Calculated properties

Within DFT (r2SCAN), BeScON [Pca2_1] is found to have a theoretical band gap of 1.2 eV.
Within hybrid DFT (HSE06), Ca3As2 [R-3c] is found to have a theoretical band gap of 1.9 eV.